Computed values

crystal	space group	functional	cross-section at the first peak of the N K edge by the Bethe-Salpeter equation [Mb]
(NF3)(CF4)	R3m	the Bethe-Salpeter equation for an X-ray absorption spectrum (on r²SCAN's bands)	25.63